DFT results

According to ωB97M-V//ωB97X-D3(BJ), Sc(OH)2 → Sc(OH) + OH (gas phase) (remark: not checked against measurements; spin-contaminated) has a bond dissociation energy D_0 of 5.05 eV. At the HSE06 + one-dimensional multiphonon theory level, an antimony dopant on a silicon site in beta-Si3N4 (net magnetization 1 μB (q = 0), 0 μB (q = -1), metastable geometry for q = -1) (remark: one charge is never the lowest (negative U); other routes probably dominate; such values missed their lab check badly, and real capture can be far faster) shows a hole capture cross section by direct multiphonon emission at 300 K for the defect in charge state -1 of 2.6e-24 cm², a hole capture cross section by direct multiphonon emission at 450 K for the defect in charge state -1 of 1.5e-23 cm², a hole trapping coefficient at 300 K via direct multiphonon emission, trap charge state -1 prior to capture of 3e-17 cm³/s and an apparent activation energy Eσ for hole capture at charge -1, from the cross-section near 300 K of 0.08 eV. At the LAK on r2SCAN geometries level, an O atom (bonded to 1 In and 2 Ga; to 1 In and 3 Ga without the defect; 2.09 Å from the defect) at an O vacancy (charge +2; the missing O was bonded to 1 In and 2 Ga; nearest metals Ga at 2.1 Å, In at 2.1 Å, Ga at 2.2 Å, Ga at 2.6 Å and Ga at 3.4 Å) in amorphous In-Ga oxide (In:Ga = 1:2) (remark: such values missed their lab check; a learned potential made the glass; includes a lasting rearrangement of the glass) shows a C_Q (e²qQ/h) of ¹⁷O of 5.39 MHz. At the HSE06 hybrid DFT level, the Os adatom defect in free-standing monolayer MoTe2 (2H phase) (remark: the same atoms are lower as another defect; such sites, shapes and spins missed their lab check) shows an out-of-plane height of Os above the monolayer's outer atomic plane in the 0 charge state of 1.07 Å, a Bader charge of Os for the defect in charge state 0 of -0.32 e, a spin magnetic moment per supercell, charge state -1 of 1 μB, a nearest-neighbour Os–Te distance in charge state -1 of 2.46 Å, an out-of-plane height of Os above the monolayer's outer atomic plane in the -1 charge state of 1.07 Å and a Bader charge of Os for the defect in charge state -1 of -0.45 e.